{"formula": "orthorhombic Hf₆Nb₂MoIn₃", "sg": "Cmmm", "xc": "PET-OMat-S (machine-learned potential)", "formation energy [eV/atom]": -0.2}
{"formula": "trigonal LaYCu₂O₄", "sg": "P3̄m1", "case": "superlattice with 1/1 periodicity", "xc": "r2SCAN meta-GGA", "formation energy [eV/atom]": -2.6}
{"formula": "BaSr3Au4Sb4", "sg": "C2/m", "xc": "BLYP", "formation energy [eV/atom]": -1.0}
{"formula": "monoclinic Na₂LiTaO₄", "sg": "Cm", "xc": "GGA-PBEsol", "formation energy [eV/atom]": -2.3}
{"formula": "monoclinic HfPt₃S₃Se₅", "sg": "Pm", "xc": "HSE06+D3(BJ)", "remark": "doubtful: it includes the strain energy of another functional's geometry", "formation energy [eV/atom]": -0.7}
{"formula": "trigonal RbGaGeBr₆", "sg": "P312", "xc": "DFT-LDA", "formation energy [eV/atom]": -1.2}
{"formula": "rhombohedral Ga₄Al₃N₇", "sg": "R3m", "xc": "TM", "remark": "doubtful: it includes the strain energy of another functional's geometry", "formation energy [eV/atom]": -0.9}
{"formula": "tetragonal AuAg₅", "sg": "P4/mmm", "xc": "r2SCAN meta-GGA", "formation energy [eV/atom]": 0.0}
{"formula": "orthorhombic Nb₂Co₃Rh₃", "sg": "Fmmm", "xc": "AM05", "remark": "doubtful: it includes the strain energy of another functional's geometry", "formation energy [eV/atom]": -0.3}
{"formula": "cubic CaScZn₄", "sg": "F4̄3m", "xc": "TPSS", "remark": "doubtful: it includes the strain energy of another functional's geometry", "formation energy [eV/atom]": -0.3}
{"formula": "monoclinic Cs₂BaZn₂Se₃S", "sg": "Cm", "xc": "GGA-PBEsol", "formation energy [eV/atom]": -1.2}
{"formula": "rhombohedral Sc₂PbZrO₆", "sg": "R3", "xc": "GGA-PBEsol", "formation energy [eV/atom]": -3.0}
{"formula": "rhombohedral Cd₃Hg₂SSe₄", "sg": "R3m", "xc": "HSE06 hybrid DFT", "formation energy [eV/atom]": -0.6}
{"formula": "orthorhombic Al₂PSbO₈", "sg": "Cmmm", "xc": "RPA@r2SCAN", "formation energy [eV/atom]": -2.4}
{"formula": "tetragonal Sr₃CaCl₈", "sg": "I4/mmm", "xc": "GGA-PBEsol", "formation energy [eV/atom]": -2.5}
{"formula": "YAuSe2", "sg": "R-3m", "xc": "WC", "formation energy [eV/atom]": -1.1}
{"formula": "monoclinic Mg₂La₂Ag₃AuIn₂", "sg": "C2", "xc": "GGA-PBEsol", "formation energy [eV/atom]": -0.4}
{"formula": "rhombohedral Sc₂SiGeSe₆", "sg": "R3", "xc": "rVV10", "formation energy [eV/atom]": -1.0}
{"formula": "orthorhombic Sr₂Zn₄InGaGe₂", "sg": "Amm2", "xc": "GGA-PBEsol", "formation energy [eV/atom]": -0.4}
{"formula": "monoclinic SrAsH", "sg": "P2₁/m", "xc": "RPA@r2SCAN", "formation energy [eV/atom]": -0.8}
{"formula": "monoclinic Ta₃NbPd₈", "sg": "C2/m", "xc": "GGA-PBEsol", "formation energy [eV/atom]": -0.5}
{"formula": "hexagonal ScCuSn", "sg": "P6₃mc", "xc": "GGA-PBEsol", "formation energy [eV/atom]": -0.6}
{"formula": "AgTeF6", "sg": "Fm-3m", "xc": "r2SCAN meta-GGA", "formation energy [eV/atom]": -1.9}
{"formula": "rhombohedral Na₂SrGeI₆", "sg": "R3", "xc": "HSE06 hybrid DFT", "remark": "doubtful: it includes the strain energy of another functional's geometry", "formation energy [eV/atom]": -1.3}